Simulation summary

Task: estimate the r²SCAN result for Al$_{10}$Mn$_2$U (Cmcm, #63).
Answer: theoretical band gap 0.00 eV

Task: estimate the r²SCAN result for Pt$_3$Zn$_8$ (C2/m, #12).
Answer: mean Bader charge (Pt) -1.06 e and mean Bader charge (Zn) 0.40 e